Compound, Space group, Case, Functional, Remark, Result
K2C2O4·H2O, C2/c, electrons, HSE06 with spin–orbit coupling, "The electrons are so heavy that they may hop rather than move in bands, which the calculation assumes", Seebeck coefficient α for a doping density of 1e+18/cm³ at room temperature -741 μV K⁻¹; Seebeck coefficient α for a doping density of 1e+19/cm³ at room temperature -543 μV K⁻¹; Seebeck coefficient α for a doping density of 1e+20/cm³ at room temperature -344 μV K⁻¹; Seebeck coefficient α for a doping density of 1e+21/cm³ at room temperature -143 μV K⁻¹
Mg2Sn3O8, P6_3mc, hole-type charge carriers, r²SCAN with spin–orbit coupling, "The holes are so heavy that they may hop rather than move in bands, which the calculation assumes", Seebeck coefficient α for a doping density of 1e+18/cm³ at room temperature 767 μV K⁻¹; Seebeck coefficient α for a doping density of 1e+19/cm³ at room temperature 569 μV K⁻¹; Seebeck coefficient α for a doping density of 1e+20/cm³ at room temperature 372 μV K⁻¹; Seebeck coefficient α for a doping density of 1e+21/cm³ at room temperature 188 μV K⁻¹
GaTaO4, C2/m, conduction electrons, HSE06 with spin–orbit coupling, -, Seebeck coefficient α for a doping density of 1e+18/cm³ at room temperature -661 μV K⁻¹; Seebeck coefficient α for a doping density of 1e+19/cm³ at room temperature -463 μV K⁻¹; Seebeck coefficient α for a doping density of 1e+20/cm³ at room temperature -265 μV K⁻¹; Seebeck coefficient α for a doping density of 1e+21/cm³ at room temperature -85 μV K⁻¹
Cs2NaTlF6, Fm-3m, conduction electrons, HSE06 with spin–orbit coupling, -, Seebeck coefficient α for a doping density of 1e+18/cm³ at room temperature -454 μV K⁻¹; Seebeck coefficient α for a doping density of 1e+19/cm³ at room temperature -260 μV K⁻¹; Seebeck coefficient α for a doping density of 1e+20/cm³ at room temperature -97 μV K⁻¹; Seebeck coefficient α for a doping density of 1e+21/cm³ at room temperature -23 μV K⁻¹
Ba2Cu2ThS5, C2/m, holes, HSE06 with spin–orbit coupling, -, Seebeck coefficient α for a doping density of 1e+18/cm³ at room temperature 596 μV K⁻¹; Seebeck coefficient α for a doping density of 1e+19/cm³ at room temperature 400 μV K⁻¹; Seebeck coefficient α for a doping density of 1e+20/cm³ at room temperature 219 μV K⁻¹; Seebeck coefficient α for a doping density of 1e+21/cm³ at room temperature 79 μV K⁻¹
Cs2LiAl3F12, R-3m, conduction electrons, r²SCAN with spin–orbit coupling, -, Seebeck coefficient α for a doping density of 1e+18/cm³ at room temperature -405 μV K⁻¹; Seebeck coefficient α for a doping density of 1e+19/cm³ at room temperature -214 μV K⁻¹; Seebeck coefficient α for a doping density of 1e+20/cm³ at room temperature -69 μV K⁻¹
CaPdTeO6, P-31c, hole-type charge carriers, r²SCAN with spin–orbit coupling, "The holes are so heavy that they may hop rather than move in bands, which the calculation assumes", Seebeck coefficient α for a doping density of 1e+18/cm³ at room temperature 761 μV K⁻¹; Seebeck coefficient α for a doping density of 1e+19/cm³ at room temperature 563 μV K⁻¹; Seebeck coefficient α for a doping density of 1e+20/cm³ at room temperature 365 μV K⁻¹; Seebeck coefficient α for a doping density of 1e+21/cm³ at room temperature 173 μV K⁻¹
rock-salt CdS, Fm-3m, holes, HSE06 with spin–orbit coupling, -, Seebeck coefficient α for a doping density of 1e+18/cm³ at room temperature 743 μV K⁻¹; Seebeck coefficient α for a doping density of 1e+19/cm³ at room temperature 545 μV K⁻¹; Seebeck coefficient α for a doping density of 1e+20/cm³ at room temperature 347 μV K⁻¹; Seebeck coefficient α for a doping density of 1e+21/cm³ at room temperature 150 μV K⁻¹
AuN2Te, P-1, conduction electrons, r²SCAN with spin–orbit coupling, "The undoped crystal's own electrons and holes change the coefficient by 10 μV/K or more up to 10¹⁸ per cm³ at 600 K and up to 10¹⁹ at 900 K, and the second set's often at heavier doping and lower temperature too. Those values hang on the gap, and on giving electrons and holes the same relaxation time. r2SCAN usually makes a gap too narrow. HSE06 gives these bands a gap of 1.13 eV", Seebeck coefficient α for a doping density of 1e+18/cm³ at room temperature -626 μV K⁻¹; Seebeck coefficient α for a doping density of 1e+19/cm³ at room temperature -428 μV K⁻¹; Seebeck coefficient α for a doping density of 1e+20/cm³ at room temperature -234 μV K⁻¹; Seebeck coefficient α for a doping density of 1e+21/cm³ at room temperature -71 μV K⁻¹
KBiO2, C2/c, hole-type charge carriers, r²SCAN with spin–orbit coupling, -, Seebeck coefficient α for a doping density of 1e+18/cm³ at room temperature 591 μV K⁻¹; Seebeck coefficient α for a doping density of 1e+19/cm³ at room temperature 394 μV K⁻¹; Seebeck coefficient α for a doping density of 1e+20/cm³ at room temperature 206 μV K⁻¹; Seebeck coefficient α for a doping density of 1e+21/cm³ at room temperature 78 μV K⁻¹
TlSmSe2, R-3m, holes, HSE06, -, Seebeck coefficient α for a doping density of 1e+18/cm³ at room temperature 325 μV K⁻¹; Seebeck coefficient α for a doping density of 1e+19/cm³ at room temperature 146 μV K⁻¹; Seebeck coefficient α for a doping density of 1e+20/cm³ at room temperature 42 μV K⁻¹
Hg2P2O7·2H2O, P-1, electrons, HSE06 with spin–orbit coupling, -, Seebeck coefficient α for a doping density of 1e+18/cm³ at room temperature -407 μV K⁻¹; Seebeck coefficient α for a doping density of 1e+19/cm³ at room temperature -216 μV K⁻¹; Seebeck coefficient α for a doping density of 1e+20/cm³ at room temperature -70 μV K⁻¹